Calculated properties

Compound & Symmetry & Theory & Result \\
\hline
monoclinic YCI & C2/m & DFT-r2SCAN & width of the transparency window above the lowest plasmon 0.33 eV; width of the hyperbolic energy window 1.81 eV; chroma C* 16; CIELAB L* 55; color coordinate a* 15; CIELAB b* 4 \\
orthorhombic Sc$_{3}$AsSe$_{2}$I$_{2}$ & Immm & HSE06+D3 & computed electronic band gap 0.9 eV \\
cubic Ga$_{3}$Lu & Pm$\bar{3}$m & DFT-r2SCAN & total solar absorptance of a smooth, flat surface 27 %; localised surface plasmon Q factor (−ε$_{1}$/ε$_{2}$) for 633 nm light 0.39; reflectivity R(λ = 633 nm) 69 % \\
TiPN3 & Pc & DFT-r2SCAN & calculated density 3.09 g/cc; atomization energy per atom 5.45 eV/atom \\
hexagonal Ga$_{3}$Ti$_{2}$Hf$_{3}$H & P6$_{3}$/mcm & DFT-r2SCAN & cell volume per atom 16 Å³/atom \\
orthorhombic IrBr$_{2}$F$_{2}$ & Cmmm & optB86b-vdW & ΔH$_{f}$ -0.9 eV/atom \\
rhombohedral Sb$_{2}$TeI$_{2}$O$_{15}$ & R3c & r2SCAN+rVV10 & ΔH$_{f}$ -0.8 eV/atom \\
NbRhGe & Pnma & DFT-r2SCAN & calculated density 9.65 g/cc; energy relative to competing phases -109 meV atom⁻¹; atomization energy per atom 5.91 eV/atom; DOS(E$_{F}$) 0.20 per eV per atom \\